Calculated properties

B3LYP-D4/C-PCM with 12 explicit outer waters predicts that the aqueous [Sc(C$_{3}$H$_{2}$O$_{4}$)(H$_{2}$O)$_{4}$]⁺ ion (octahedral, singlet, ligand bound by 2 carboxyl O; ligand, in any protonation state: malonate) has a mean Sc–O_carboxyl distance of 2.078 Å, a mean bond length ⟨Sc–O$_{w}$⟩ of 2.135 Å, a number of solute–H···OH₂ hydrogen bonds to the outer waters of 8 and a number of HOH···solute hydrogen bonds from the outer waters of 3.